We ran LAK on r2SCAN geometries on an O atom (bonded to 2 In and 1 Ga; 3.98 Å from the defect) at an O vacancy (charge +2; the missing O was bonded to 2 Ga and 1 Zn; nearest metals Ga at 1.9 Å, Zn at 1.9 Å, Ga at 2.0 Å, Zn at 3.2 Å and Zn at 3.3 Å) in amorphous InGaZnO4 generated with a cooling rate of 3 K/ps (remark: such values missed their lab check; a learned potential made the glass) and found that its ¹⁷O quadrupolar coupling constant C_Q is 4.37 MHz.